Computed values

Pb2CdSnSe4 (R-3m) by DFT-PBEsol => modulus of rigidity (Hill average) 24.79 GPa, modulus of elasticity (Hill average) 65.15 GPa, elastic stiffness c11 89.04 GPa, elastic stiffness c12 41.36 GPa, elastic stiffness c13 45.88 GPa, elastic stiffness c33 81.34 GPa